{"formula": "CeCdF6", "sg": "P21/m", "xc": "r2SCAN meta-GGA", "modulus of rigidity [GPa]": 32, "Young's modulus E [GPa]": 83}
{"formula": "Tl4Ge2Te5", "sg": "P-1, triclinic", "xc": "r2SCAN+rVV10", "modulus of rigidity [GPa]": 10, "Young's modulus E [GPa]": 25}
{"formula": "NiSiP2", "sg": "P-4m2", "xc": "r2SCAN meta-GGA", "modulus of rigidity [GPa]": 47, "Young's modulus E [GPa]": 124}
{"formula": "Tl4CaTe3", "sg": "I4/mcm, tetragonal", "xc": "r2SCAN+rVV10", "modulus of rigidity [GPa]": 17, "Young's modulus E [GPa]": 44}
{"formula": "Pb2XeI2F2", "sg": "I4/mmm", "xc": "r2SCAN+rVV10", "modulus of rigidity [GPa]": 11, "Young's modulus E [GPa]": 27}
{"formula": "ZrB6", "sg": "Pm-3m, cubic", "xc": "DFT (PBE)", "modulus of rigidity [GPa]": 43, "Young's modulus E [GPa]": 119}
{"formula": "SrRh2B2", "sg": "Fddd, orthorhombic", "xc": "DFT (PBE)", "modulus of rigidity [GPa]": 58.3, "Young's modulus E [GPa]": 154}
{"formula": "Th4Pa3Ru3", "sg": "Pnma, orthorhombic", "xc": "r2SCAN meta-GGA", "modulus of rigidity [GPa]": 31, "Young's modulus E [GPa]": 83}
{"formula": "Li2Ni3CuGe2", "sg": "P-4m2, tetragonal", "xc": "r2SCAN meta-GGA", "modulus of rigidity [GPa]": 49, "Young's modulus E [GPa]": 132}
{"formula": "BiOsSe", "sg": "P21/c, monoclinic", "xc": "r2SCAN meta-GGA", "modulus of rigidity [GPa]": 83, "Young's modulus E [GPa]": 206}
{"formula": "hcp Re", "sg": "P63/mmc, hexagonal", "case": "no spin", "xc": "r2SCAN meta-GGA", "modulus of rigidity [GPa]": 182, "Young's modulus E [GPa]": 472, "experimental value": "Re (P63/mmc): shear modulus = 180 GPa (polycrystal); Re (hcp, P63/mmc): Young's modulus = 462 GPa"}
{"formula": "BaAuP", "sg": "P-6m2, hexagonal", "xc": "r2SCAN meta-GGA", "modulus of rigidity [GPa]": 37, "Young's modulus E [GPa]": 93}
{"formula": "AlCrF6", "sg": "R-3, rhombohedral", "xc": "r2SCAN+U", "modulus of rigidity [GPa]": 56.1, "Young's modulus E [GPa]": 117}
{"formula": "ordered CuI0.5Br0.5", "sg": "P-4m2, tetragonal", "xc": "r2SCAN+rVV10", "modulus of rigidity [GPa]": 13, "Young's modulus E [GPa]": 36}
{"formula": "Ag2O3", "sg": "Fdd2", "xc": "DFT (PBE)", "modulus of rigidity [GPa]": 33, "Young's modulus E [GPa]": 87}
{"formula": "Lu2CdS4", "sg": "Fd-3m, cubic", "xc": "r2SCAN meta-GGA", "modulus of rigidity [GPa]": 26, "Young's modulus E [GPa]": 70}